DFT results

bare Ti(0001), F atom (in C5HF4O2; bonded to C; one of 4 alike) of reacted hexafluoroacetylacetone (enol) (split into C5HF4O2 (on Ti), 2 × F (on Ti) and H (on Ti)), coverage 0.84 per nm²
functional: r2SCAN ΔSCF on r2SCAN+rVV10 geometries
remark: not checked against measurements; other products may be lower
core-level F 1s binding-energy shift (relative to F bonded to C in gaseous Hhfac, a mean over 6 such atoms, after adding the adsorbate-free surface's work function): -1.99 eV
initial-state part of the F 1s shift (relative to F bonded to C in gaseous Hhfac, a mean over 6 such atoms, after adding the adsorbate-free surface's work function): 0.43 eV
final-state (screening) part of the F 1s shift (relative to F bonded to C in gaseous Hhfac, a mean over 6 such atoms, after adding the adsorbate-free surface's work function): -2.42 eV

α-Al$_{2}$O$_{3}$ (0001) (hydroxylated, bridging OH: 15.3 nm⁻²), F atom (in HF, which has no bond to the surface; bonded to H; accepting an H bond from O, donating an H bond to O) of reacted atomic F (turned into HF (with H from the slab, with no bond to the surface)), areal coverage of 0.73 per square nanometer
functional: HSE06 ΔSCF on r2SCAN+rVV10 geometries
remark: not checked against measurements; other products may be lower
F 1s binding energy minus that of F bonded to H in gaseous HF: -4.41 eV

4H-carborundum (P6$_{3}$mc), fluorine-arsenic pair (FC–AsSi), 4H polytype, charge 0, on the Si site with 4 C at 1.89 to 1.90 Å and the C site with 4 Si at 1.89 Å, atom: F with 2 Si at 1.63 to 1.91 Å, part of the defect
functional: PBEsol ΔSCF on r2SCAN geometries
remark: such values missed their lab check, which had only other elements
F 1s XPS chemical shift vs. F on the C site (q = +1): -1.03 eV

Ru(0001) with one fcc-bound H atom per top-layer Ru atom, F atom (bonded to C) of intact adsorbed CF, areal coverage of 0.99 per square nanometer
functional: r2SCAN ΔSCF on r2SCAN+rVV10 geometries
remark: not checked against measurements; at best metastable, as a reacted form is lower; a bond of the surface opens
F 1s binding energy shift relative to F bonded to H in gas-phase HF (work function of the adsorbate-free surface added): -3.38 eV
F 1s BE shift, initial-state part (adsorbate-free surface WF added, reference: F bonded to H in gas-phase HF): 1.62 eV
electronic relaxation part of the work-function-corrected fluorine 1s XPS shift vs. F attached to H in HF vapour (Φ of the adsorbate-free surface added): -5.00 eV

dehydrated amorphous SiO$_{2}$ with strained, exposed Si sites and 1.4 free OH/nm², F atom (in C4F6; bonded to C; F-C 1.31 Å; one of 2 alike) of reacted hexafluorobutadiene (inserted into a surface Si-O bond), areal coverage of 0.69 per square nanometer
functional: PBEsol ΔSCF on r2SCAN+rVV10 geometries
remark: not checked against measurements; one small patch, and a learned potential made the glass; the surface is metastable, as it has a lower form; other products may be lower
F 1s core-electron binding-energy shift relative to molecular C$_{4}$F$_{6}$ in the gas phase, F bound to C at 1.31 Å: -0.62 eV

Ge(100)-(2×1), with one OH and one H on each dimer, and every OH on the same side of the row, F atom (bonded to Ge of the surface) of reacted XeF2 (split into Xe (with no bond to the surface) and 2 × F (on Ge)), coverage 0.78 per nm²
functional: r2SCAN ΔSCF on r2SCAN+rVV10 geometries
remark: not checked against measurements; other products may be lower
F 1s binding energy minus that of F bonded to Xe in gaseous XeF$_{2}$: -2.03 eV
F 1s CLS in the initial-state approximation, relative to F bonded to Xe in isolated XeF$_{2}$ molecules: -0.12 eV
F 1s BE shift due to final-state effects, referenced to F bound to Xe in XeF$_{2}$ vapor: -1.91 eV

ZrO$_{2}$($\bar{1}$11) (monoclinic, clean surface), F atom (bonded to C, and to Zr of the surface; F-C 1.44 Å, F-surface Zr 2.56 Å; one of 2 alike) of intact adsorbed hexafluorobutadiene, areal coverage of 0.75 per square nanometer
functional: HSE06 ΔSCF on r2SCAN+rVV10 geometries
remark: not checked against measurements; at best metastable, as a reacted form is lower
core-level F 1s binding-energy shift relative to F bonded to C in gaseous C$_{4}$F$_{6}$, a mean over 2 such atoms: -2.51 eV

Si$_{0.5}$Ge$_{0.5}$(100)-(2×1):H with one H per dimer atom, F atom (in F5W; bonded to W; one of 5 alike) of the adsorbed product of the step Si-H* + WF6 → Si-WF5* + HF, areal coverage of 0.82 per square nanometer
functional: HSE06 ΔSCF on r2SCAN+rVV10 geometries
remark: not checked against measurements; one random arrangement of the alloy; the product may have lower forms; less sure, as electrons probably drifted into a level that the hole pulls down
F 1s binding energy minus that of F bonded to W in gaseous WF$_{6}$: -3.74 eV

β-Si$_{3}$N$_{4}$(0001) (6.0 OH/nm², 6.0 NH/nm²), F atom (bonded to Mo; accepting 2 H bonds from N) of intact adsorbed MoF6, areal coverage of 0.67 per square nanometer
functional: HSE06 ΔSCF on r2SCAN+rVV10 geometries
remark: not checked against measurements; the surface is metastable, as it has a lower form; a bond of the surface opens; less sure, as electrons probably drifted into a level that the hole pulls down
F 1s binding energy minus that of F bonded to Mo in gaseous MoF$_{6}$: -3.54 eV

MgO(100) (clean surface), F atom (bonded to 2 Mg of the surface) of reacted XeF2 (split into Xe (with no bond to the surface) and 2 × F (on Mg)), areal coverage of 0.71 per square nanometer
functional: HSE06 ΔSCF on r2SCAN+rVV10 geometries
remark: not checked against measurements; other products may be lower
F 1s binding energy minus that of F bonded to Xe in gaseous XeF$_{2}$: -3.66 eV

hydroxylated ($\bar{1}$11) surface of monoclinic HfO$_{2}$ with 2.3 terminal and 2.3 bridging OH groups per nm², F atom (bonded to Ta, and to Hf of the surface; F-Ta 2.05 Å, F-surface Hf 2.13 Å) of intact adsorbed TaF5, areal coverage of 0.76 per square nanometer
functional: PBEsol ΔSCF on r2SCAN+rVV10 geometries
remark: not checked against measurements; partly dissociated, with a bond stretched by over 18%; a bond of the surface opens
core-level F 1s binding-energy shift relative to F bonded to Ta in gaseous TaF$_{5}$, a mean over 5 such atoms: -2.34 eV